Calculated properties

## tetragonal ThAsS [P4/nmm]
DFT (PBEsol) results
remark: doubtful
average DOS within approximately ±0.4 eV of the Fermi level: 0.429 states/eV per atom

## ScGe [Pnma], (001) surface, 10.8 Å film
DFT (PBEsol) results
surface formation energy: 1.78 J m-2

## tetragonal ordered Zr0.25Ti0.75N [I4/mmm], (100)-oriented surface, thickness t = 10.8 Å
hybrid DFT (HSE06) results
work function Φ: 2.40 eV

## cubic MnPtCuAl [F-43m]
hybrid DFT (HSE06) results
theoretical E_gap: 0.00 eV